hexagonal La2O3 (space group P-3m1), (0001) surface, 6.2 Å film
functional: PBE+D4
remark: doubtful: it includes the strain energy of another functional's geometry
surface formation energy: 0.90 J m-2

NbTa2Ge6(001) slab (space group C222), 13.6 Å film
functional: PET-OMAD-S (machine-learned potential)
surface formation energy: 1.76 J m-2

FeB-type TiSi(001) slab (space group Pnma), 5.0 Å film
functional: PBEsol
remark: doubtful: it includes the strain energy of another functional's geometry
surface formation energy: 2.64 J m-2

tetragonal Mn2As(001) slab, 19.0 Å film
functional: SevenNet-l3i5 (machine-learned potential)
surface formation energy: 1.21 J m-2